First-principles data

## rhombohedral Ag3Sc3TiTe8 (silver scandium titanium telluride) [R-3m]
r²SCAN+rVV10 results
bare Sommerfeld coefficient: 2.1 mJ/(mol K²)